First-principles data

| compound | space group | system | theory | remark | result |
|---|---|---|---|---|---|
| Sc₅Ga₃N₈ | Cmm2, orthorhombic | - | r²SCAN | - | hole conductivity effective mass (directional harmonic mean) 0.478 m_e; energy relative to the ordered P2/m structure -1.527 meV/atom |
| Al₂IBr | C2/m, monoclinic | lattice fixed to that of Ga₂IBr | r2SCAN+D3(BJ) | - | hole conductivity effective mass (directional harmonic mean) 0.318 m_e |
| MgHg3S4 | R3m | - | r2SCAN+rVV10 | - | hole conductivity effective mass (directional harmonic mean) 0.139 m_e |
| Mg₂Cd₂HgTe₅ | Cm, monoclinic | +1% (001) biaxial strain | PBEsol | - | hole conductivity effective mass (directional harmonic mean) 0.237 m_e; elastic strain energy 0.931 meV/atom; half-trace of the in-plane stress tensor (compression negative) 0.467 GPa |
| C₆H₂Br₂N₂O | P2₁2₁2₁, orthorhombic | - | r2SCAN+D3(BJ)-ATM | - | hole conductivity effective mass (directional harmonic mean) 5.164 m_e |
| Tl₂PbMo₂O₈ | R3̄m, rhombohedral | - | PBEsol | doubtful | hole conductivity effective mass (directional harmonic mean) 1.218 m_e |
| C₅H₃I₂N | Fmm2, orthorhombic | P = 3 GPa | PBEsol+D3(BJ) | - | hole conductivity effective mass (directional harmonic mean) 0.659 m_e |
| LiSn₂Cl₅ | P1, triclinic | +1% (001) biaxial strain | r2SCAN-L | doubtful | hole conductivity effective mass (directional harmonic mean) 1.222 m_e |
| SnGe₄SiN₈ | I4̄, tetragonal | - | SCAN+rVV10 | doubtful | hole conductivity effective mass (directional harmonic mean) 1.476 m_e |
| Ca2BiGaS5 | Cmc21 | at 6 GPa | PBEsol | - | hole conductivity effective mass (directional harmonic mean) 0.552 m_e |
| Mg₃WN₄ | C2/m, monoclinic | +1% (001) biaxial strain | mTASK | - | hole conductivity effective mass (directional harmonic mean) 0.855 m_e |
| LaNiO6I | P312 | - | PBEsol | doubtful | hole conductivity effective mass (directional harmonic mean) 4.468 m_e |
| CuAl3In2Se8 | P-4 | - | r²SCAN | - | hole conductivity effective mass (directional harmonic mean) 1.433 m_e; median optical transition energy 5.511 eV |
| Cu₂TiSe₂Te | Imm2, orthorhombic | -3% (001) biaxial strain | LDA | doubtful: the gap is so narrow that the bands may be inverted | hole conductivity effective mass (directional harmonic mean) 0.503 m_e |
| Ga₂CS | I4̄2d, tetragonal | - | TASK | - | hole conductivity effective mass (directional harmonic mean) 0.362 m_e |
| LaScH₂ClI₃ | P3m1, trigonal | - | LDA | - | hole conductivity effective mass (directional harmonic mean) 1.717 m_e |
| SrAu₂GeS₂Se₂ | P1, triclinic | - | r²SCAN | - | hole conductivity effective mass (directional harmonic mean) 0.724 m_e |
| Sb₂S₂Se | R3̄m, rhombohedral | - | r2SCAN+D3(BJ) | doubtful | hole conductivity effective mass (directional harmonic mean) 0.804 m_e |
| W₂S₃Se | Cm, monoclinic | -1.2% (100) biaxial strain | rev-vdW-DF2 | - | hole conductivity effective mass (directional harmonic mean) 0.815 m_e; elastic strain energy 4.801 meV/atom; half-trace of the in-plane stress tensor (compression negative) -3.378 GPa |
| SbGaCl₆ | R3̄, rhombohedral | - | PBEsol | doubtful: two programs disagree under PBEsol | hole conductivity effective mass (directional harmonic mean) 1.541 m_e |
| CdTe₂O₅ | C2/c, monoclinic | - | r²SCAN | doubtful | hole conductivity effective mass (directional harmonic mean) 2.171 m_e |
| HfTiNi₂Si₂ | R3m, rhombohedral | - | r²SCAN | - | hole conductivity effective mass (directional harmonic mean) 0.814 m_e |
| MgCd₆S₇ | R3m, rhombohedral | - | PBEsol | - | hole conductivity effective mass (directional harmonic mean) 0.391 m_e |
| ZnGaAlS₄ | I4̄, tetragonal | +1.2% (001) biaxial strain | r²SCAN | - | hole conductivity effective mass (directional harmonic mean) 0.649 m_e; elastic strain energy 1.142 meV/atom; half-trace of the in-plane stress tensor (compression negative) 0.792 GPa |
| NaAg2AlCl6 | Fm-3m | - | PBEsol | - | hole conductivity effective mass (directional harmonic mean) 1.436 m_e |
| LiAg2TaSe4 | I-4 | -1.5% uniaxial strain along [100] | r²SCAN | doubtful | hole conductivity effective mass (directional harmonic mean) 0.884 m_e |
| AuAlO₂ | Pna2₁, orthorhombic | lattice fixed to that of AgAlO₂ | PBEsol | - | hole conductivity effective mass (directional harmonic mean) 2.609 m_e |
| B8 MgTe | - | under uniaxial strain of +1% in the [11̄00] direction, other dimensions fixed | GLLB-SC | - | hole conductivity effective mass (directional harmonic mean) 0.362 m_e |
| ZrTiS4 | I-4 | - | GLLB-SC | - | hole conductivity effective mass (directional harmonic mean) 2.077 m_e |
| C6H6IP | P21/m | -2.4% uniaxial strain along [010], other dimensions held | optB88-vdW | - | hole conductivity effective mass (directional harmonic mean) 2.871 m_e |
| C₄H₃F₂N | Pbca, orthorhombic | P = 2 GPa | LDA | - | hole conductivity effective mass (directional harmonic mean) 1.934 m_e |
| Cu₃TaS₃Te | R3m, rhombohedral | uniaxial [11̄00] strain of +2% | SCAN+rVV10 | - | hole conductivity effective mass (directional harmonic mean) 0.656 m_e |